The point defect In_{Bi}^× (next to 8 Bi and 4 Ca) in Ca2InBi5 [I4/mmm] (32-atom cell) was studied in DFT-r2SCAN, where its D(E) averaged from about 0.4 eV below to about 0.4 eV above EF equals 0.457 states/eV per atom. Within DFT-r2SCAN, the point defect Ba_{K} in K2ScRuO6 [Fm-3m] (1 in 8) (remark: doubtful) is found to have a ΔE_sub of -4.15 eV. Within r2SCAN+SOC, the (001) surface of Ti4MoC4 [I4/m] (8.6 Å film) is found to have a surface energy per unit area of 1.75 J m-2. Zn3Cd5SeTe7 [Pmm2] was studied in WC (remark: doubtful: it includes the strain energy of another functional's geometry), where its ΔHf equals -0.39 eV per atom. Within HSE06+D3(BJ), a sheet of Hf2SiAsTe2 [P-4m2] (1 layer) is found to have a D(E) averaged from about 0.2 eV below to about 0.2 eV above EF of 0.183 states/eV per atom. Within DFT-r2SCAN, a (001)-oriented surface of NiCu [C2/m] (8.5 Å film) (remark: doubtful: it includes the strain energy of another functional's geometry) is found to have a surface energy per unit area of 2.02 J m-2. Within TASK, CaMg2Hg3O6 [C2/m] is found to have an effective mass of electrons of 0.58 m_0. A (111) film of TiAl3 (about 11 Å thick) was studied in DFT (LDA), where its D(E) averaged from about 0.2 eV below to about 0.2 eV above EF equals 0.396 states/eV per atom. Within PBEsol+D4, a (001) film of LaAuIn (about 12 Å thick (on the ordered crystal's own axes), with Sr for the outermost La) is found to have a workfunction of 2.75 eV. Within DFT-r2SCAN, the point defect Pt_{Ir} in Y2IrSi [C2] (1 in 7) is found to have a lattice constant a of 4.165 Å, a lattice parameter b of 10.58 Å, a lattice parameter c of 3.999 Å, an average distance from the impurity site to the 2 nearest atoms of 2.535 Å and an atomic volume change ΔΩ/Ω0 of 0.190 %. ordered Al0.75In1.25O3 [Imm2] was studied in SevenNet-0 (machine-learned potential), where its GH equals 40.74 GPa, its Hill-averaged Young's modulus equals 111.7 GPa, its largest normal-mode wavenumber at the simulation cell's Brillouin-zone center equals 795.8 cm⁻¹, its Poisson's ratio from the Hill-averaged bulk and shear moduli equals 0.371, its aggregate compressional wave velocity VP equals 5.857 km s⁻¹ and its speed of sound (shear waves, polycrystal) equals 2.651 km s⁻¹. Within PBEsol+DMFT, CrPd5P [P4/mmm] is found to have a maximum long-time d-shell magnetic moment in the paramagnetic phase of 4.304 Bohr magnetons and a largest instantaneous d-shell moment m_inst of 4.399 Bohr magnetons. Pt4Si [P4/nmm] was studied in DFT-HSE06, where its calculated band gap equals 0.00 eV. The (110) surface of Cs3H2F [I4/mmm] (12.2 Å film) was studied in DFT-HSE06, where its film thickness t from the outermost nuclear positions equals 9.557 Å and its shortest interatomic distance equals 2.922 Å. A (100)-oriented surface of NbSiC2 [Pmn2_1] (4.8 Å film) was studied in r2SCAN+D3(BJ)-ATM, where its surface energy per unit area equals 2.12 J m-2. Within DFT (LDA), an isolated sheet of SnGeSb4Te8 [C2/m] (1 layer) is found to have an electron affinity (EA) of 4.21 eV. CsRbCuAuCl6 [I-4m2] was studied in LC-ωPBE (remark: doubtful: it includes the strain energy of another functional's geometry), where its mixing enthalpy with respect to I4/mmm Cs2CuAuCl6 and I4/mmm Rb2CuAuCl6 equals 0.786 meV atom⁻¹. The point defect Pb_{Sn} (site 4 of 5) in ordered Sn0.625Ge0.375O [Pmm2] (1 in 10) was studied in DFT-HSE06, where its calculated widest band gap in the vicinity of the Fermi level equals 0.757 eV and its calculated highest occupied to lowest unoccupied eigenvalue gap equals 0.757 eV. Within HSE12s, PbO2 [Pnma] (remark: doubtful: the average over energy may be far from the value at the Fermi level itself, and can even change the other way) is found to have a D(E) averaged from about 0.4 eV below to about 0.4 eV above EF of 0.087 states/eV per atom. Within HSEsol, the point defect Hf_{V} (site 1 of 2) in ZrV2SnSe8 [P2/m] (1 in 4) is found to have a total spin moment ms of the cell of 3.361 Bohr magnetons and a highest spin magnetic moment among all atomic sites of 1.876 Bohr magnetons. Within r2SCAN+rVV10, CuAg3Mo2Te8 [F222] is found to have a mean atomic volume of 30.9 Å³ per atom. Within TM, an isolated sheet of NbAsSe5 (remark: doubtful: the k-mesh, or the interpolation on it, may be too coarse) is found to have a workfunction of 4.72 eV. TlInSe [C2/m] was studied in DFT (LDA), where its D(E) averaged from about 0.2 eV below to about 0.2 eV above EF equals 0.182 states/eV per atom. The point defect Vac_{Ge}^× (next to 1 Si and 3 Sn) in ordered Sn0.2Ge0.6Si0.2 [P1] (30-atom cell, from the pure elements) was studied in DFT-PBEsol, where its formation enthalpy equals 1.07 eV. Within DFT-PBEsol, the point defect As_{Ge} (site 1 of 5) in Sn4Si4C3Ge5 [P1] (1 in 10) is found to have a lattice constant a of 3.796 Å, a lattice parameter b of 8.552 Å, a lattice parameter c of 10.10 Å, an average distance from the impurity site to the 4 nearest atoms of 2.538 Å and an atomic volume change ΔΩ/Ω0 of 0.100 %. Within MACE-MPA-0 (machine-learned potential), a neutral Yb vacancy in YbNi2 [Fd-3m] (24-atom cell, Ni-rich) is found to have a formation enthalpy of 0.74 eV. Within MACE-MPA-0 (machine-learned potential), RuSn5Pb3 [P-62m] (remark: doubtful: the cell and its end members may not have kept one structure) is found to have a mixing enthalpy with respect to P-62m RuSn8 and P-62m RuPb8 of -11.46 meV atom⁻¹. AgBiW2O8 [C2/m] was studied in DFT-r2SCAN, where its mean atomic volume equals 13.5 Å³ per atom. Within PET-OMAD-S (machine-learned potential), a vanadium substitutional on platinum in Ti3Pt [Pm-3n] (1 in 8) is found to have a ΔE_sub of 3.02 eV. ZrCd [P4/nmm] was studied in r2SCAN+SOC, where its mean atomic volume equals 21.8 Å³ per atom. K2PdF6 [P-3m1] was studied in r2SCAN+rVV10, where its calculated widest band gap in the vicinity of the Fermi level equals 2.603 eV and its calculated highest occupied to lowest unoccupied eigenvalue gap equals 2.603 eV. The point defect P_{N} (site 4 of 4) in YScN2 [Cmmm] (1 in 24) was studied in DFT-HSE06, where its calculated widest band gap in the vicinity of the Fermi level equals 0.823 eV and its calculated highest occupied to lowest unoccupied eigenvalue gap equals 0.823 eV.